Simulation summary

When Y incorporated on the Nb sublattice (7-fold site) in Nb5Te4 (space group I4/m) (1 of 15 replaced) is calculated with r²SCAN (remark: doubtful: the cells may differ in a second way, such as a distortion that only some of them made, so their differences needn't come from the stated change), the cell length c is 4.116 Å, the ⟨dNN⟩ (dopant site, 7-fold coordination) is 3.062 Å and the relative variation of the volume per atom is 10.47 %.
When V4W5 (space group C2/m) is calculated with r²SCAN, the formation enthalpy is -0.09 eV atom⁻¹.